crystal, symmetry, case, functional, remark, result
trigonal Ga3PSb2, P3m1, "neutral P_Ga center (site 1 of 6), 36-atom cell, from the pure elements", MACE-MPA-0 (machine-learned potential), -, defect formation energy 1.2 eV
cubic O4SiTi, F-43m, -, r2SCAN+D3(BJ)-ATM, doubtful, hole mass (harmonic mean over directions) 1.651 m_e
MoSeTe, -, "neutral Se_Mo center in a sheet, 36-atom cell", PBE, doubtful, net spin moment of the cell 0.500 μB; largest spin moment on one atom 0.033 μB
monoclinic As2Cl2CoP, C2, -, rev-vdW-DF2, -, lattice constant a 12.46 Å; lattice constant b 6.686 Å; lattice constant c 6.826 Å; density 3.999 g/cm³; mean distance to the nearest neighbour 2.254 Å; β of the conventional cell 114.9 °
orthorhombic Al2BGaNP3, Amm2, "neutral B_i center, 32-atom cell, from the pure elements", MACE-MPA-0 (machine-learned potential), -, defect formation energy 0.9 eV
monoclinic Ga9Ta2Zr, C2/m, -, PET-OMat-S (machine-learned potential), -, energy of formation -0.3 eV/atom
monoclinic CGeSi, C2/m, "(010) face, 3.4 Å film", LDA, doubtful, density of states within about 0.2 eV of the Fermi level 0.182 states/eV per atom
Zr3SiO8, P-43m, "neutral Zr vacancy, 48-atom cell", HSE06@PBE, -, theoretical widest gap near the Fermi level 3.548 eV; theoretical gap between filled and empty levels 1.754 eV; net spin moment of the cell 4 μB; largest spin moment on one atom 0.413 μB